Computed values

At the HSE06 on r2SCAN geometries level, an In atom (neighbours O at 2.06, 2.10, 2.13, 2.16 and 2.33 Å; nearest metal Zn at 2.98 Å; 4.39 Å from the defect) at an O vacancy holding one H (charge 0; as H on metal; the missing O was bonded to 1 In, 1 Ga and 1 Zn; nearest metals Ga at 1.7 Å, Zn at 1.9 Å, Zn at 2.9 Å, In at 3.1 Å and In at 3.6 Å) in amorphous InGaZnO4 with a low mass density of 5.24 g cm⁻³ (remark: not checked against measurements; a learned potential made the glass; it may ionize in a larger cell; this method's Ga and In couplings were 30 to 70% too small in two measured radicals; the isotropic part lacks core polarization) shows an a_iso(¹¹⁵In) of 357 MHz, a smallest-magnitude principal value of the ¹¹⁵In hyperfine tensor of 352 MHz, a ¹¹⁵In hyperfine interaction along the principal axis of second-strongest coupling of 353 MHz and a largest-magnitude eigenvalue of the In-115 hyperfine matrix of 366 MHz.